Calculated properties

rhombohedral CaSSrTe (space group R3m, no. 160), -2% [0001] uniaxial strain by MACE-MPA-0 (machine-learned potential) -> energy relative to the unstrained cell 1.947 meV/atom, uniaxial stress, positive in tension -1.025 GPa
AlB2-type B2Ti (space group P6/mmm, no. 191) by DFT-PBEsol -> formation energy -1.12 eV/atom; vs observed: formation enthalpy = -323.8 kJ/mol (298 K)
tetragonal ordered Al0.75In0.25N (space group I4/mmm, no. 139), fixed Sc3InN4 cell by SCAN -> calculated smallest direct gap 1.965 eV
monoclinic Br4CaCd (space group C2/m, no. 12) by PBE+D3(BJ) -> density 4.288 g/cm³, mean distance to the nearest neighbour 2.821 Å, lattice constant a 12.81 Å, lattice constant b 4.104 Å, lattice constant c 7.079 Å, β of the conventional cell 100.7 °
monoclinic As2Ga3InN2 (space group Pm, no. 6), +0.5% [010] uniaxial strain by DFT-PBEsol -> density of states within about 0.2 eV of the Fermi level 0.127 states/eV per atom
rhombohedral ordered In0.75Ga0.25Sb (space group R3m, no. 160) by revTPSS (remark: doubtful: it includes the strain energy of another functional's geometry) -> formation energy -0.03 eV/atom
IrPdSi2 (space group Pmn21), +1.5% biaxial strain in the (001) plane by DFT-r2SCAN -> volume 14.8 Å³/atom
Sn2Ge2SSe3, sheet, +1% biaxial strain in its plane by HSEsol (remark: doubtful) -> electron affinity 3.17 eV